Computed values

We ran r²SCAN on wurtzite-derived zinc silicon nitride (at 300 K) and found that its κ_lat is 54 W/mK, its lattice thermal conductivity without isotope scattering is 56 W/mK, its phonon thermal conductivity for a grain size of 100 nm is 10 W/mK, its lattice thermal diffusivity is 21 mm²/s, its ρc_v is 2.55 MJ/(m³ K) and its specific-heat-weighted anharmonic phonon linewidth in percent of frequency is 0.75.